Calculated properties

Y3Ni6Ge5 (space group Immm) by r2SCAN -> net magnetic moment μ 0.0 μB per atom
Ca2PO3N (space group Pnma), Y on Ca's site by the study of a defect (r²SCAN, against HSE06's band edges) -> ΔH_f of the defect at E_F = E_VBM + E_g/2 in its most favorable growth limit 0.49 eV
LiVN2 (space group Pna21) by r2SCAN -> volumetric mass density 3.19 g/cm³, signed distance to the hull of all other phases (positive above) -1 meV per atom, cohesive energy E_c 4.97 eV/atom
(1 1 4)-oriented Ti4Ga2AlGe5 surface (space group I-4m2) by PBEsol -> surface energy per unit area 1.6 J m-2